Computed values

We ran DFT-r2SCAN on O_i near the a-HfO₂/a-Al₂O₃ interface (0.9 Å deep in the amorphous Al₂O₃ measured from interface #2, number of bonds: 2 to O for charge +2 e, 2 to Al and 2 to Hf for charge -2 e) (remark: one site in one model; the glass itself may hold the carrier; the defect moves or rebonds away from this site; not converged with the cell's size; the same calculation in HSE06 missed its lab check) and found that its (0/-2) charge transition level above the a-HfO₂ VBM is 0.84 eV.